Computed values

rVV10 gives a two-dimensional crystal of monoclinic MnTe2S6 (C2/m) (1 ML) a total magnetic moment per atom of 0.33 μB/atom. PBEsol gives the tetragonal Rh2Co3 (101) surface (I4/mmm) (d_slab = 10.3 Å) a total magnetic moment per atom of 1.12 μB/atom.